Simulation summary

Ba2F2Fe2OS2 (space group I4/mmm) | DFT-r2SCAN | Neel temperature: 105 K | mean field temperature: 298 K | Curie Weiss temperature: -132 K | magnon bandwidth: 51 meV | fastest magnon speed: 16 km/s
Al4Gd3O12Sm (space group Pm) | DFT-r2SCAN | energy above hull: 1 meV/atom | density: 7.37 g/cm³ | net moment without the 4f moments of Sm: 7 μB per formula unit